Computed values

Calculations on TiAl3-type Pd3In in I4/mmm with DFT (PBEsol) yield a formation energy of -0.47 eV atom⁻¹.

In experiments on SnO (P4/nmm), the electron affinity is 3.8 eV (printed film about 4 nm thick, UPS). With optB86b-vdW, we obtain for a two-dimensional structure of stannous oxide in Pmn2_1, No. 31 (4L) an E_vac − E_CBM of 3.53 eV.

With DFT-LDA, we obtain for a neutral vacancy on the zirconium sublattice (V_Zr) (next to 2 C and 4 N) in CN3Zr4 in C2/m, No. 12 (vs. pure elements, 32 atoms/cell) (remark: doubtful: it includes the strain energy of another functional's geometry) an E_form of 6.61 eV.

With r2SCAN meta-GGA, we obtain for the (10-10) N3V2Zr surface in P-3m1, No. 164 (10.5 Å thick) a D(E) averaged from about 0.2 eV below to about 0.2 eV above EF of 0.476 states/eV per atom.

With MACE-MPA-0 (machine-learned potential), we obtain for AlGaNSb in P222_1, No. 17 a maximum phonon frequency at Γ (simulation cell) of 466.1 cm⁻¹.

Calculations on a tantalum-on-tungsten substitution (Ta_W) in Li2O6TiW in R3, No. 146 (1 in every 4 substituted) with LAK (remark: doubtful: it includes the strain energy of another functional's geometry) yield an energy of substitution of -0.14 eV.

Experimentally, PtI2 (P21/c) has a density of 7.65 g/cm³. Calculations on beta-platinum diiodide with DFT (PBEsol) yield a lattice parameter along the a axis of 6.743 Å, a lattice constant b of 8.509 Å, a unit cell dimension c of 6.865 Å, a ρ of 7.836 g/cm^3, an average nearest-neighbor distance of 2.595 Å and a ∠(a, c) of the conventional cell of 105.0 deg.

Calculations on a (001)-oriented film of calcium monosilicide (~10 Å thick) with DFT (PBEsol) yield a work function Φ of 3.44 eV.